First-principles data

Calculations on Lu on the Hf site paired with W on the Hf site (LuHf–WHf) in m-HfO2 (charge -1, spin 1, about C1 symmetry, nucleus: Hf with 7 O at 2.00 to 2.28 Å, 3.39 Å from the atom with the most spin) with DD-PBE0 on HSE06 geometries (remark: hardly checked against measurements for such a metal; the isotropic part lacks core polarization) yield an isotropic ¹⁷⁷Hf hyperfine coupling a of 4.18 MHz and an axial ¹⁷⁷Hf hyperfine coupling b (A∥ = a + 2b) of 0.40 MHz. Calculations on Ga on the Hf site paired with Y on the Zr site (GaHf–YZr) in ZrHfO4 in Pc (polar orthorhombic phase, Hf and Zr in alternate (001) planes, charge -1, spin 1/2, about C1 symmetry, nucleus: Hf with 7 O at 2.03 to 2.29 Å, 2.29 Å from the atom with the most spin) with r2SCAN on HSE06 geometries (remark: this charge is never the stable one; the isotropic part lacks core polarization) yield an isotropic ¹⁷⁷Hf hyperfine coupling a of -15.2 MHz and an axial ¹⁷⁷Hf hyperfine coupling b (A∥ = a + 2b) of -0.48 MHz.